First-principles data

compound & system & theory & remark & energy change on ligand uptake [eV] \\
\hline
F-terminated wurtzite ZnO(101̄0) with 11.9 F/nm² & reaction Zn* + N2H4(g) → Zn(N2H4)* at a top Zn atom (originally bonded to 4 F and 1 O), 1.34 nm² supercell & RPBE//r2SCAN+rVV10 & not checked against measurements; the surface is metastable, as it has a lower form & -0.44 \\
α-AlF3(01-12) with one added AlF3 unit & reaction Al* + TMEDA(g) → Al(TMEDA)* (TMEDA = tetramethylethylenediamine) at the added Al atom (originally bonded to 5 F), 1.92 nm² cell & rev-vdW-DF2//r2SCAN+rVV10 & not checked against measurements & -2.59 \\
chlorinated monoclinic HfO2(-111), with 9.2 Cl per nm² & reaction Hf(C2H5)2* + Cl* + C2H6(g) → Hf(C2H5)3* + HCl(g) at a top Hf atom (originally bonded to 4 O and 3 Cl), 1.31 nm² cell & HSE06-D3(BJ)//r2SCAN+rVV10 & not checked against measurements; includes the strain of a crowded layer; may include a rearrangement of the surface & 2.68 \\
fluorinated β-Ga2O3(010), with 11.6 F per nm² & reaction GaI2* + F* + SiI4(g) → GaI3* + SiFI3(g) at a top Ga atom (originally bonded to 3 F and 2 O), 1.37 nm² cell & RPBE//r2SCAN+rVV10 & not checked against measurements; a state may be metastable; the surface is metastable, as it has a lower form & -1.42 \\
a-Al₂O₃ with 7.2 F/nm² & reaction AlI* + F* + HI(g) → AlI2* + HF(g) at a top Al atom (originally bonded to 2 O and 2 F), 1.11 nm² supercell & HSE06-D3(BJ)//r2SCAN+rVV10 & not checked against measurements; a state may be metastable; one patch of a glass that a learned potential made; the surface is metastable, as it has a lower form & 0.21 \\
amorphous HfOF2 & reaction Hf* + F* + Hhfac(g) → Hf(hfac)* + HF(g) at a top Hf atom (originally bonded to 6 F), 1.39 nm² cell & RPBE//r2SCAN+rVV10 & not checked against measurements; a state may be metastable; one site of one small amorphous model & 0.37 \\
beta-ZrF₄ (1̄11) & reaction Zr(hfac)3* + F* + Hhfac(g) → Zr(hfac)4* + HF(g) at a top Zr atom (originally bonded to 6 F), 1.80 nm² supercell & ωB97M-V//r2SCAN+rVV10 & not checked against measurements; a state may be metastable; crowded by its periodic images & 1.09 \\
fluorinated (111)-oriented slab of bixbyite In₂O₃ with 3.4 × 10¹⁴ fluorine atoms per cm² & reaction InBr2* + F* + HBr(g) → InBr3* + HF(g) at a top In atom (originally bonded to 3 O and 3 F), 1.78 nm² supercell & ωB97M-V//r2SCAN+rVV10 & not checked against measurements; a state may be metastable & -0.45 \\
amorphous HfF₄ model & reaction Hf* + F* + Si(CH3)3(OCH3)(g) → Hf(OCH3)* + SiF(CH3)3(g) at a top Hf atom (originally bonded to 6 F), 1.39 nm² supercell & rev-vdW-DF2//r2SCAN+rVV10 & not checked against measurements; one site of one small amorphous model & -0.50 \\
fluorinated bixbyite Y2O3(111), with 3.1 F per nm² & reaction Y* + F* + SiCl4(g) → YCl* + SiFCl3(g) at a top Y atom (originally bonded to 3 O and 3 F), 1.94 nm² cell & rev-vdW-DF2//r2SCAN+rVV10 & not checked against measurements & -0.44 \\
amorphous SiO₂ with a free OH coverage of 1.4 per nm² & reaction Si* + HCOOH(g) → Si(HCOO)* + H* (on O) at a top Si atom (originally bonded to 4 O), 1.45 nm² supercell & rev-vdW-DF2//r2SCAN+rVV10 & not checked against measurements; one patch of a glass that a learned potential made; the site is in a strained three-membered ring; the surface is metastable, as it has a lower form & -1.44 \\
GaN(0001), with three F for every four top Ga atoms & reaction Ga* + F* + CH4(g) → Ga(CH3)* + HF(g) at a top Ga atom (originally bonded to 3 N and 3 F), 1.40 nm² supercell & HSE06-D3(BJ)//r2SCAN+rVV10 & not checked against measurements; the polar slab has an unscreened field & 0.68 \\